Ge(100)-(2×1) with the dangling bond of every dimer atom saturated by one H, N atom (in C9H24HfN3; bonded to 2 C and Hf; one of 3 alike) of the adsorbed product of the step Ge-H* + Hf(NEtMe)4 → Ge-Hf(NEtMe)3* + HNEtMe, coverage 0.78 per nm² by r2SCAN+rVV10 (remark: the product may have lower forms) => length of the N–C bond 1.45 Å, length of the N–Hf bond 2.01 Å, height above the topmost non-hydrogen atom of the adsorbate-free surface 3.0 Å
amorphous oxide with a metal composition of In:Ga:Zn = 1:1:4, Zn atom (bonded to 4 O; 3.76 Å from the defect) at an O vacancy (charge 0; the missing O was bonded to 1 In, 1 Ga and 2 Zn; nearest metals Ga at 1.6 Å, Zn at 1.7 Å, In at 2.4 Å, Zn at 2.6 Å and Zn at 3.3 Å) by DFT-r2SCAN (remark: such values missed their lab check; a learned potential made the glass) => ⁶⁷Zn C_Q -18.0 MHz, electric field gradient asymmetry parameter 0.39